Calculated properties

1. In3HgZn2P3S3 (Cm): Hartree-Fock (remark: doubtful: it includes the strain energy of another functional's geometry) alloy formation enthalpy from the R3m parent compounds HgInPS and ZnInPS -3.179 meV/atom